4H-SiC, Sc incorporated on the Si sublattice complexed with B incorporated on the Si sublattice, 4H polytype, charge -1, spin 1/2, on the hexagonal site of Si and the quasi-cubic site of Si, about Cs symmetry, nucleus: C with 4 Si at 1.87 to 1.90 Å, 2.81 Å from the atom with the most spin, mean of 2 alike / HSE06 / A(¹³C) principal value (smallest in magnitude) 11.9 MHz / A(¹³C) principal value (second largest in magnitude) 12.0 MHz / A(¹³C) principal value (largest in magnitude) 28.4 MHz / core polarisation term of the ¹³C isotropic HFCC -5.56 MHz
cubic C (Fd-3m), substitutional Ni impurity, charge +1, spin 1/2, about C2v symmetry, nucleus: C with 4 C at 1.52 to 1.56 Å, 2.47 Å from the atom with the most spin, mean of 4 alike / HSE06 / A(¹³C) principal value (smallest in magnitude) -8.74 MHz / A(¹³C) principal value (second largest in magnitude) -10.5 MHz / A(¹³C) principal value (largest in magnitude) -11.5 MHz / core polarisation term of the ¹³C isotropic HFCC 0.85 MHz
m-HfO2, Ca incorporated on the Hf sublattice complexed with C incorporated on the O sublattice, charge 0, spin 1, on the O site with 3 Hf at a mean 2.08 Å, about C1 symmetry, nucleus: C with 1 O at 1.33 Å, 3 Hf at 2.34 to 2.75 Å and 1 Ca at 2.42 Å, part of the defect and with the most spin / HSE06 / A(¹³C) principal value (smallest in magnitude) -3.26 MHz / A(¹³C) principal value (second largest in magnitude) 85.0 MHz / A(¹³C) principal value (largest in magnitude) 99.6 MHz / core polarisation term of the ¹³C isotropic HFCC -69.1 MHz
alpha-quartz SiO2, Zr incorporated on the Si sublattice complexed with C incorporated on the Si sublattice, charge +1, spin 1/2, about C1 symmetry, nucleus: C with 3 O at 1.25 to 1.30 Å, part of the defect, 2.61 Å from the atom with the most spin / HSE06 / A(¹³C) principal value (smallest in magnitude) -1.18 MHz / A(¹³C) principal value (second largest in magnitude) -1.38 MHz / A(¹³C) principal value (largest in magnitude) 1.80 MHz / core polarisation term of the ¹³C isotropic HFCC 0.03 MHz